Calculated properties

crystal & case & theory & remark & result \\
\hline
the gas-phase reaction AlH2(CH3O) → AlH(CH3O) + H & - & CCSD(T)//PBE0-D3(BJ) & not checked against measurements & reaction enthalpy at 298 K 355.5 kJ/mol \\
gas-phase reaction BH2Br → BHBr + H & - & CCSD(T)//PBE0-D3(BJ) & not checked against measurements & reaction enthalpy at 298 K 435.0 kJ/mol \\
ligand-exchange pathway from Rh(CH₂CHCH₂)₃ + Al(CH₃)₃ to Rh(CH₂CHCH₂)₂(CH₃) + Al(CH₂CHCH₂)(CH₃)₂ in the gas phase & - & ωB97M-V//ωB97X-D3(BJ) & not checked against measurements & reaction enthalpy at 298 K 72.6 kJ/mol; Gibbs energy of reaction at 100 °C and 1 bar 65.7 kJ/mol; Gibbs energy of reaction at 200 °C and 1 bar 63.6 kJ/mol; Gibbs energy of reaction at 300 °C and 1 bar 61.5 kJ/mol; Gibbs energy of reaction at 400 °C and 1 bar 59.3 kJ/mol \\
gas-phase reaction SnCl4 + H2S → SnCl3(SH) + HCl & - & CCSD(T)//PBE0-D3(BJ) & not checked against measurements & reaction enthalpy at 298 K 15.4 kJ/mol \\
the gas-phase ligand exchange GeH4 + SiH3N(CH3)2 → GeH3N(CH3)2 + SiH4 & - & ωB97M-V//ωB97X-D3(BJ) & not checked against measurements & reaction enthalpy at 298 K 46.3 kJ/mol; Gibbs energy of reaction at 100 °C and 1 bar 47.5 kJ/mol; Gibbs energy of reaction at 200 °C and 1 bar 47.7 kJ/mol; Gibbs energy of reaction at 300 °C and 1 bar 47.8 kJ/mol; Gibbs energy of reaction at 400 °C and 1 bar 47.9 kJ/mol \\
the gas-phase reaction Ru(CH3)Cp(CO)2 → RuCp(CO)2 + CH3 & - & rev-vdW-DF2//PBE0-D3(BJ) & not checked against measurements & reaction enthalpy at 298 K 238.2 kJ/mol \\
gas-phase reaction Rh(acac)(cod) → Rh(acac) + cod & acac: acetylacetonate, cod: 1,5-cyclooctadiene & rev-vdW-DF2//PBE0-D3(BJ) & not checked against measurements; a ground state's spin is unsure & reaction enthalpy at 298 K 380.1 kJ/mol \\
the gas-phase reaction MoOI4 → MoI4 + O & - & optB88-vdW//PBE0-D3(BJ) & not checked against measurements & reaction enthalpy at 298 K 525.0 kJ/mol \\
gas-phase reaction Ti(NMe2)3(OEt) → TiH(NMe2)3 + MeCHO & - & ωB97M-V//PBE0-D3(BJ) & not checked against measurements & reaction enthalpy at 298 K 217.8 kJ/mol; Gibbs energy of reaction at 298 K and 1 bar 170 kJ/mol; Gibbs energy of reaction at 500 K and 1 bar 134 kJ/mol; Gibbs energy of reaction at 700 K and 1 bar 97 kJ/mol \\
the gas-phase protolysis SiCl(CH3)3 + N2H4 → SiCl(CH3)2(NHNH2) + CH4 & - & PBE0-D3(BJ)//ωB97X-D3(BJ) & - & reaction enthalpy at 298 K -62.1 kJ/mol \\
gas-phase protolysis Si(CH3)3(N(CH3)2) + N2H4 → Si(CH3)3(NHNH2) + HN(CH3)2 & - & r2SCAN-D4//ωB97X-D3(BJ) & - & reaction enthalpy at 298 K -3.6 kJ/mol \\
the gas-phase reaction SiEt4 + HF → SiEt3F + C2H6 & - & CCSD(T)//PBE0-D3(BJ) & - & reaction enthalpy at 298 K -150.5 kJ/mol \\
gas-phase reaction Al(CH3CH(CH2)CH3)2F → AlF + CH3CH(CH3)CH2CH2CH(CH3)CH3 & - & ωB97M-V//PBE0-D3(BJ) & not checked against measurements & reaction enthalpy at 298 K 73.4 kJ/mol \\
gas-phase protolysis ScCp3 + HCl → ScCp2Cl + CpH & - & PW6B95-D3(BJ)//ωB97X-D3(BJ) & the same calculation in ωB97M-V missed its lab check on transition metals' reaction enthalpies & reaction enthalpy at 298 K -83.8 kJ/mol \\
protonolysis reaction Hf(CH₃O)₄(g) + HCl(g) → Hf(CH₃O)₃Cl(g) + CH₃OH(g) & - & ωB97M-V//ωB97X-D3(BJ) & this method missed its lab check on transition metals' reaction enthalpies & reaction enthalpy at 298 K -36.2 kJ/mol; Gibbs energy of reaction at 100 °C and 1 bar -43.5 kJ/mol; Gibbs energy of reaction at 200 °C and 1 bar -46.4 kJ/mol; Gibbs energy of reaction at 300 °C and 1 bar -49.4 kJ/mol; Gibbs energy of reaction at 400 °C and 1 bar -52.4 kJ/mol \\
the gas-phase reaction GeH3(NEtMe) → GeH3(NHMe) + C2H4 & - & ωB97M(2)//PBE0-D3(BJ) & not checked against measurements & reaction enthalpy at 298 K 80.2 kJ/mol \\
gas-phase reaction Se(NEtMe)2 + H2O → Se(NEtMe)(OH) + HNEtMe & - & ωB97M-V//PBE0-D3(BJ) & not checked against measurements & reaction enthalpy at 298 K 20.9 kJ/mol; Gibbs energy of reaction at 298 K and 1 bar 11 kJ/mol; Gibbs energy of reaction at 500 K and 1 bar 2 kJ/mol; Gibbs energy of reaction at 700 K and 1 bar -6 kJ/mol \\
gas-phase reaction Co(Me-amd)2 → Co + CH3NC(CH3)N(CH3)N(CH3)C(CH3)NCH3 & Me-amd: N,N'-dimethylacetamidinate & rev-vdW-DF2//PBE0-D3(BJ) & not checked against measurements; a ground state's spin is unsure & reaction enthalpy at 298 K 430.9 kJ/mol \\
gas-phase reaction Sn(OiPr)4 + HF → SnF(OiPr)3 + iPrOH & - & PBE0-D3(BJ) & not checked against measurements & reaction enthalpy at 298 K -24.7 kJ/mol; reaction entropy at 298 K and 1 bar 70 J/(mol K) \\
gas-phase reaction Mo(NEtMe)6 → Mo(NHMe)(NEtMe)5 + C2H4 & - & PBE0-D3(BJ) & not checked against measurements & reaction enthalpy at 298 K 77.8 kJ/mol; reaction entropy at 298 K and 1 bar 181 J/(mol K) \\
the gas-phase ligand exchange IrF6 + Al(CH3)3 → Ir(CH3)F5 + Al(CH3)2F & - & CCSD(T)//ωB97X-D3(BJ) & not checked against measurements; strong spin-orbit coupling is left out & reaction enthalpy at 298 K -219.2 kJ/mol \\
gas-phase reaction Pt(MeCp)(CH3)3 → Pt(MeCp)(CH3)2 + CH3 & - & r2SCAN+rVV10//PBE0-D3(BJ) & not checked against measurements & reaction enthalpy at 298 K 203.2 kJ/mol \\
gas-phase oxygen transfer Pt(CH3)2(cod) + N2O → PtO(CH3)2(cod) + N2 & cod: 1,5-cyclooctadiene & ωB97M-V//ωB97X-D3(BJ) & this method missed its lab check on transition metals' reaction enthalpies; a species has a lower, rearranged form & reaction enthalpy at 298 K 50.3 kJ/mol; Gibbs energy of reaction at 100 °C and 1 bar 50.3 kJ/mol; Gibbs energy of reaction at 200 °C and 1 bar 50.1 kJ/mol; Gibbs energy of reaction at 300 °C and 1 bar 50.0 kJ/mol; Gibbs energy of reaction at 400 °C and 1 bar 49.7 kJ/mol \\
addition reaction WO₂Cl₂ + SiH₂Cl₂ → WO(SiH₂ClO)Cl₃ in the gas phase & - & CCSD(T)//ωB97X-D3(BJ) & not checked against measurements & reaction enthalpy at 298 K -52.3 kJ/mol \\